{"compound": "interstitial C at the asymmetric 35.4° grain boundary (1 -4 1)/(-11 -4 5) (Σ27) in fcc Cu", "system": "site ranked 3 of 65 from the most stable by a learned potential, 1.23 solute atoms per nm²", "method": "r2SCAN meta-GGA", "remark": "not checked against measurements", "ΔE_seg (reference: solute at its most stable site in bulk Cu, negative = favourable) [eV]": -0.81}